Formula, Case, Theory, Remark, Zn 1s XPS binding energy shift (initial-state approximation) referenced to the mean of all Zn sites in the defect-free film [eV], "ΔEB(Zn 1s, initial state) with respect to the same site in the defect-free cell [eV]"
InGaZnO4 in the amorphous phase, "Zn atom (bonded to 4 O; 3.79 Å from the defect) at interstitial H (charge -1; as H on metal; nearest metals Zn at 1.7 Å, Zn at 1.8 Å, In at 2.2 Å, Zn at 2.5 Å and In at 3.2 Å)", r²SCAN, "not checked against measurements; a learned potential made the glass; usually not the lowest form at this charge; without the cell's charged background, about 0.2 eV higher per unit of positive charge; with the core hole its sign may differ", 0.09, -0.11